[TASK on r2SCAN geometries] R3m-phase InGaZnO4 doped on the Ga site at Se/(Se + Ga) = 11.1 at.% (1.4×10²¹ Se atoms/cm³), crystalline, Ga and Zn in distinct layers, ordered neutral dopants, lattice constants fixed at pristine r2SCAN values, dopant site symmetry m, SOC neglected (remark: not checked against measurements; another form is close in energy, and other methods may prefer it): fraction of the conduction band edge state on selenium = 1.9 %, spin splitting at the bottom of the conduction band (E_minority − E_majority) = 0.020 eV